First-principles data

Zr$_5$NO$_2$ (100) surface [C2/c, #15], 10.1 Å thin film | HSE06 hybrid DFT | E$_{vac}$ − E$_F$ 3.06 eV
Nb$_3$W$_3$PtAl [R3, #146] | HSE06 hybrid DFT (remark: doubtful: it includes the strain energy of another functional's geometry) | formation enthalpy -0.18 eV/atom
TiCu$_8$ (110) surface [I4/mmm, #139], 10.9 Å thin film | HSE06 hybrid DFT | E$_{vac}$ − E$_F$ 4.28 eV
BaCrS$_2$ [P4/nmm, #129], Fe incorporated on the Cr sublattice, substitution level 1/8 | r2SCAN meta-GGA | net spin magnetization integrated over the cell 0.000 μB | largest local magnetic moment (spin contribution) 3.408 μB